How well do first-principles methods describe rock-salt ZrC?

Lattice thermal conductivity at 300 K. Calculations give 58 W/(m K) with DFT (r2SCAN). In the lab it is 20.61 W/(m K) (thermal conductivity), 20.5 W/(m K) (thermal conductivity, cubic, ceramic, hot pressed) and 0.2 W/(cm K), or 20 W/(m K) (thermal conductivity, 300 K).

Thermal expansion at 300 K. Calculations give 5.445 10⁻⁶/K with DFT-PBEsol, 4.38 10⁻⁶/K with PET-OMAD-S (machine-learned potential), 5.8 10⁻⁶/K with DFT (r2SCAN), 5.6 10⁻⁶/K with PBEsol, quasi-harmonic to first order, 5.8 10⁻⁶/K with r²SCAN, quasi-harmonic to first order, 6 10⁻⁶/K with r²SCAN, fully quasi-harmonic, 5.7 10⁻⁶/K with PBEsol, fully quasi-harmonic, 5.9 10⁻⁶/K with DFT-PBE and 5.3 10⁻⁶/K with a learned potential, quasi-harmonic to first order, on a structure that the potential relaxed and DFT didn't. In the lab it is 6.7 10⁻⁶/K (face-centred cubic, 293 to 873 K), 6.74 10⁻⁶/K (face-centred cubic, ceramic) and 6.6 10⁻⁶/K (ceramic, mean up to this temperature).

Young's modulus. Calculations give 419.1 GPa with r²SCAN+D3(BJ)-ATM, 377.1 GPa with PET-OMat-S (machine-learned potential), 374 GPa with PET-MAD-S 1.6 (machine-learned potential), 378 GPa with RPBE, 396 GPa with optB88-vdW, 407 GPa with LAK, 449 GPa with r²SCAN0, 435 GPa with hybrid DFT (HSE06), 393.5 GPa with DFT-PBE, 413 GPa with DFT (r2SCAN), 428 GPa with DFT (LDA), 440 GPa with PBE0, 403 GPa with rev-vdW-DF2 and 404 GPa with optB86b-vdW. Experiment gives 390 GPa (cubic, 300 to 700 K), 407 GPa (cubic, 293 K, polycrystal average from single-crystal data), 400 GPa (B1) and 414 GPa (cubic).